CuC2N3H2 in P-1, #2 was studied in r2SCAN+rVV10, where its magnetization M equals 0.00 μB per atom.

Within r²SCAN, Sr3Ni2In3 in C2/m, #12 is found to have a shear modulus of 20 GPa and a Young's modulus of 52 GPa.